diffusion of O along the Σ9 (221)[1-10] symmetric tilt grain boundary of fcc Cu by DFT-PBEsol (remark: the same calculation in r2SCAN missed its lab check) => substitutional oxygen energy relative to the most stable oxygen state there 0.28 eV, relative stability of the O interstitial (energy above the lowest-energy O state there) 0.00 eV